With vdW-DF3-opt1, we obtain for Zn$_{2}$CdTe$_{3}$ (Cmc2$_{1}$, orthorhombic) a volume of 30.2 Å³ per atom.

With PET-OMat-S (machine-learned potential), we obtain for YMnFeGe2 (I-4m2) a volume of 16.6 Å³ per atom.

Calculations on NaYPoTe (R-3m) with PET-MAD-S 1.6+D3(BJ) (machine-learned potential) yield a stiffness matrix element C44 of 19.99 GPa, a Poisson's ratio from the Hill-averaged bulk and shear moduli of 0.232, a speed of sound (longitudinal, polycrystalline) of 3.176 km s⁻¹, a S-wave velocity of the polycrystalline material of 1.876 km s⁻¹ and a Debye characteristic temperature from elastic data of 195.8 K.

Calculations on Zr$_{4}$Cu (I4/mmm, tetragonal) with SG4 yield a volume of 20.1 Å³ per atom.

With LDA, we obtain for InAl$_{2}$PAs$_{2}$ (Imm2, orthorhombic) (pressurized to 0.5 GPa) a computed direct band gap of 1.547 eV.

Calculations on Ca$_{2}$PtAuP$_{2}$ (P-6m2, hexagonal) (+4.5% (001) biaxial strain, out-of-plane dimension fixed) with SevenNet-0 (machine-learned potential) yield an E$_{strain}$ of 35.42 meV/atom and an avg. in-plane stress (+ = tension) of 5.462 GPa.

With PBEsol, we obtain for NiAu (P4/nmm, tetragonal) (pressurized to 8 GPa) a total magnetic moment per atom of 0.22 μB per atom.

With SevenNet-0 (machine-learned potential), we obtain for Na$_{2}$SiSeO$_{6}$ (R3, rhombohedral) a VRH shear modulus G of 48.03 GPa, an E$_{VRH}$ of 122.5 GPa, a stiffness matrix element C11 of 239.0 GPa, a stiffness matrix element C12 of 85.74 GPa, a stiffness matrix element C13 of 21.06 GPa and a stiffness matrix element C33 of 139.0 GPa.

With SevenNet-0 (machine-learned potential), we obtain for SrFeGe (P4/nmm, tetragonal) (remark: not the ground state) an enthalpy of formation of -0.29 eV/atom.

With r2SCAN, we obtain for In3Ga (Pm-3m) a volume of 24.1 Å³ per atom.

Calculations on CaLi2In (Fm-3m) with r2SCAN yield a density of states within about 0.2 eV of the Fermi energy of 0.610 states/eV per atom, an average Fermi velocity of 4.434 10⁵ m/s, a ħω_p (directional average) of 4.216 eV and a direction-averaged ρλ of 14.30 10⁻¹⁶ Ω m².

Calculations on ordered CdBeS$_{1.5}$Se$_{0.5}$ (Amm2, orthorhombic) with PBEsol yield a total (electronic + ionic) dielectric constant of 9.5.

With HSE06, we obtain for MgZrNi$_{2}$ (Fm-3m, cubic) ([001], [110] shear strain component = +0.75%) a density of states within about 0.2 eV of the Fermi energy of 0.534 states/eV per atom, an average Fermi velocity of 6.219 10⁵ m/s, an E$_{strain}$ of 0.139 meV/atom and a tangential stress of 0.424 GPa.

Calculations on HfMo$_{2}$Se$_{5}$Te (Cm, monoclinic) with rVV10 yield a density of states within about 0.2 eV of the Fermi energy of 0.310 states/eV per atom, a VRH shear modulus G of 19.05 GPa, an E$_{VRH}$ of 49.16 GPa and a Poisson's ratio from the Hill-averaged bulk and shear moduli of 0.290.

With PBEsol, we obtain for ordered In$_{0.25}$Ga$_{0.75}$P$_{0.5}$As$_{0.5}$ (P-4m2, tetragonal) a Debye characteristic temperature from elastic data of 338.1 K.

With PBEsol, we obtain for Y$_{2}$ZrNiCu$_{2}$Al$_{3}$ (Amm2, orthorhombic) a Debye characteristic temperature from elastic data of 333.0 K.